Simulation summary

PBEsol ΔSCF on r2SCAN+rVV10 geometries predicts that a surface Ge atom (bonded to 3 Ge, and to O of the adsorbate; 0.7 Å below the adsorbate-free surface's top heavy atom) beside intact adsorbed EtCOOH on bare Ge(100) slab with p(2×2) dimer buckling (coverage 0.78 per nm²) (remark: a 3p hole stands in for the 3d one) has a Ge 3d5/2 binding energy (referenced to the vacuum level of the adsorbate-free surface, calibrated to one measured line) of 34.29 eV and a Ge 3d5/2 binding energy shift relative to the substrate peak of 0.47 eV. HSE06 ΔSCF on r2SCAN+rVV10 geometries gives a Ge atom (in GeH3; bonded to 3 H, and to N of the surface) of reacted GeH4 (split into GeH3 (on N) and H (on Ga)) on bare GaN(10-10) (coverage 1.01 per nm²) (remark: its lab check passed, but had no case like this; a 3p hole stands in for the 3d one; other products may be lower) a Ge 3d5/2 binding energy (referenced to the vacuum level of the adsorbate-free surface, calibrated to one measured line) of 36.07 eV. r2SCAN ΔSCF on r2SCAN+rVV10 geometries gives a Ge atom (in GeH; bonded to H, and to 4 Ta of the surface) of reacted GeH4 (split into GeH (on Ta) and 3 × H (on Ta)) on clean Ta(110) surface (coverage 0.81 per nm²) (remark: its lab check passed, but had no case like this; a 3p hole stands in for the 3d one; other products may be lower) a Ge 3d5/2 binding energy (referenced to the Fermi level, calibrated to one measured line) of 28.04 eV.